Task: estimate the DFT (PBE) result for Ba3TiO5 (space group I4/mcm).
Answer: cell length a 7.424 Å, unit-cell parameter c 11.98 Å, density ρ 5.430 g/cc, mean nearest-neighbor separation 2.245 Å, shortest Ba–X distance (X in the first shell) 2.675 Å and longest center-to-vertex distance in the Ba coordination polyhedron 3.083 Å

Q: What does DFT (PBE) give for ordered Hf0.75Zr0.25O2 (space group P-42m, tetragonal)?
A: The cell length a is 5.101 Å, the unit-cell parameter c is 5.251 Å, the density ρ is 9.171 g/cc, the mean nearest-neighbor separation is 2.074 Å, the shortest Zr–X distance (X in the first shell) is 2.079 Å and the longest center-to-vertex distance in the Zr coordination polyhedron is 2.079 Å.